DFT results

| Crystal | Symmetry | Case | Functional | Result |
|---|---|---|---|---|
| cubic InAl<sub>3</sub>P<sub>4</sub> | P-43m | Ag substitutional on Al, alloy with an ordered atomic arrangement | HSE06 | shortest Ag–P bond length, q = -2 2.48 Å; silver displacement from the lattice site in the -2 charge state 0.01 Å |
| zinc-blende InP | F-43m | Ag on In's site | r2SCAN+rVV10 | shortest Ag–P bond length, q = -1 2.46 Å; silver displacement from the lattice site in the -1 charge state 0.03 Å; shortest Ag–P bond length, q = -2 2.44 Å; silver displacement from the lattice site in the -2 charge state 0.01 Å |